DFT results

When the reaction O-H* + HfCp(NMe2)3 → O-Hf(C5H5)(NMe2)2* + HNMe2 (HfCp(NMe2)3 = (cyclopentadienyl)tris(dimethylamido)hafnium) at a full inhibitor layer of pivalic acid (bound by tBuCOOH + OH* → C5H9O2* + H2O; 2.8 per nm²) on amorphous SiO2 with 4.1 OH per nm² (1.45 nm² cell, gas at 10 Pa) is calculated with transition-state theory on r²SCAN+rVV10 (remark: not checked against measurements; a spectator ligand has slipped on or left its metal; one patch of a glass that a learned potential made; the slab has a lower form; with estimated vibrations), the Arrhenius activation energy of the reaction from the adsorbed state at 250 °C is 1.44 eV, the log10(ν / s⁻¹) of the reaction out of the adsorbed state at 250 °C is 9.1, the decadic logarithm of the rate coefficient in s⁻¹ for reaction out of the adsorbed state at 250 °C is -4.7, the log10 of the back-reaction rate constant in s⁻¹ at 250 °C is 8.8 and the log10 of the fraction of impinging molecules that react at 250 °C is -16.4.